Simulation summary

According to r²SCAN, amorphous Mo50Nb32Ni18 alloy (remark: a learned potential made the glass; some cells are partly ordered; this method failed its lab check) has a total thermal conductivity at room temperature of 7.23 W/(m·K), a 300 K electronic heat conductivity λ_e of 6.42 W/(m·K) and a κ_ph at room temperature of 0.81 W/(m·K).
At the r²SCAN level, amorphous Zr50Si31Ti19 (remark: a learned potential made the glass; this method failed its lab check) shows a total thermal conductivity at room temperature of 4.10 W/(m·K), a 300 K electronic heat conductivity λ_e of 3.56 W/(m·K) and a κ_ph at room temperature of 0.53 W/(m·K).
At the r²SCAN level, amorphous W51Y20Zr17Al12 alloy (remark: a learned potential made the glass; this method failed its lab check) shows a total thermal conductivity at room temperature of 4.50 W/(m·K), a 300 K electronic heat conductivity λ_e of 4.06 W/(m·K) and a κ_ph at room temperature of 0.43 W/(m·K).
According to r²SCAN, amorphous Ni0.4Pd0.4P0.2 alloy (remark: a learned potential made the glass; this method failed its lab check) has a total thermal conductivity at room temperature of 6.55 W/(m·K), a 300 K electronic heat conductivity λ_e of 5.89 W/(m·K) and a κ_ph at room temperature of 0.66 W/(m·K).
At the r²SCAN level, amorphous W65Si35 alloy (remark: a learned potential made the glass; this method failed its lab check) shows a total thermal conductivity at room temperature of 4.68 W/(m·K), a 300 K electronic heat conductivity λ_e of 4.19 W/(m·K) and a κ_ph at room temperature of 0.49 W/(m·K).
According to r²SCAN, amorphous W57Ti35Zn8 alloy (remark: a learned potential made the glass; some cells are partly ordered; this method failed its lab check) has a total thermal conductivity at room temperature of 5.16 W/(m·K), a 300 K electronic heat conductivity λ_e of 4.67 W/(m·K) and a κ_ph at room temperature of 0.49 W/(m·K).
At the r²SCAN level, amorphous Mo41B40W19 (remark: a learned potential made the glass; this method failed its lab check) shows a total thermal conductivity at room temperature of 5.44 W/(m·K), a 300 K electronic heat conductivity λ_e of 4.88 W/(m·K) and a κ_ph at room temperature of 0.56 W/(m·K).
At the r²SCAN level, amorphous W78Al22 alloy (remark: a learned potential made the glass; some cells are partly ordered; this method failed its lab check) shows a total thermal conductivity at room temperature of 4.80 W/(m·K), a 300 K electronic heat conductivity λ_e of 4.30 W/(m·K) and a κ_ph at room temperature of 0.50 W/(m·K).
According to r²SCAN, amorphous Zr62Cu38 alloy (remark: a learned potential made the glass; this method failed its lab check) has a total thermal conductivity at room temperature of 5.15 W/(m·K), a 300 K electronic heat conductivity λ_e of 4.51 W/(m·K) and a κ_ph at room temperature of 0.64 W/(m·K).
According to r²SCAN, amorphous Ti64Ni36 alloy (remark: a learned potential made the glass; this method failed its lab check) has a total thermal conductivity at room temperature of 4.45 W/(m·K), a 300 K electronic heat conductivity λ_e of 3.61 W/(m·K) and a κ_ph at room temperature of 0.84 W/(m·K).
At the r²SCAN level, amorphous Ta50Al50 (remark: a learned potential made the glass; some cells are partly ordered; this method failed its lab check) shows a total thermal conductivity at room temperature of 3.88 W/(m·K), a 300 K electronic heat conductivity λ_e of 3.49 W/(m·K) and a κ_ph at room temperature of 0.39 W/(m·K).
At the r²SCAN level, amorphous Mo74Si26 alloy (remark: a learned potential made the glass; this method failed its lab check) shows a total thermal conductivity at room temperature of 5.55 W/(m·K), a 300 K electronic heat conductivity λ_e of 4.86 W/(m·K) and a κ_ph at room temperature of 0.69 W/(m·K).
According to r²SCAN, amorphous Ni44Ti27Al19P10 alloy (remark: a learned potential made the glass; some cells are partly ordered; this method failed its lab check) has a total thermal conductivity at room temperature of 4.37 W/(m·K), a 300 K electronic heat conductivity λ_e of 3.64 W/(m·K) and a κ_ph at room temperature of 0.73 W/(m·K).
According to r²SCAN, amorphous Ca0.6Al0.2Ga0.2 alloy (remark: a learned potential made the glass; this method failed its lab check) has a total thermal conductivity at room temperature of 3.03 W/(m·K), a 300 K electronic heat conductivity λ_e of 2.64 W/(m·K) and a κ_ph at room temperature of 0.39 W/(m·K).
At the r²SCAN level, amorphous W68Y20Al12 alloy (remark: a learned potential made the glass; the alloy has partly unmixed; this method failed its lab check) shows a total thermal conductivity at room temperature of 4.57 W/(m·K), a 300 K electronic heat conductivity λ_e of 4.12 W/(m·K) and a κ_ph at room temperature of 0.45 W/(m·K).
At the r²SCAN level, a-Ni62N23Mo15 (remark: a learned potential made the glass; this method failed its lab check) shows a total thermal conductivity at room temperature of 5.42 W/(m·K), a 300 K electronic heat conductivity λ_e of 4.68 W/(m·K) and a κ_ph at room temperature of 0.74 W/(m·K).